Calculated properties

Crystal	Symmetry	System	Method	Work function φ [eV]
Th5AsS4	Immm, No. 71	(105) surface	GGA-PBEsol	2.47